First-principles data

- monoclinic HfO2 [P21/c], Pd on Hf's site, charge -3, spin 1/2, about C1 symmetry, nucleus: O with 2 Hf at 1.95 to 2.02 Å and 1 Pd at 2.15 Å, 2.15 Å from the atom with the most spin: HSE Np↑ − Np↓ in the atom's PAW sphere 0.036 electrons